Simulation summary

RPBE//rev-vdW-DF2 gives the reaction CH3Cl* → CH3* + Cl* on Si-terminated tetragonal WSi2(112) an E$_{a}$ from the adsorbed reactant of 0.71 eV and a transition-state energy relative to the gas-phase reactant of 0.79 eV.
HSE06 predicts that substitutional Sb on the B site (Sb_B) in freestanding monolayer h-BN (remark: depends on the cell's size; not checked against measurements) has an E$_{f}$ (q = 0) vs. solid Sb and α-B of 4.73 eV.